r2SCAN run on MgLaScCd in #216 finished: lowest optical phonon frequency at Γ (imaginary shown as negative) = 97.82 cm⁻¹
MACE-MPA-0 (machine-learned potential) run on Zr2CO in #123 finished: lowest optical phonon frequency at Γ (imaginary shown as negative) = 148.5 cm⁻¹